Calculated properties

crystal; space group; theory; average bond length from O to its 6 closest atoms [angstrom]; average bond length from S to its 6 closest atoms [angstrom]
Li3Ga2AlS5O; Cm, No. 8; PBEsol; 2.433; 2.488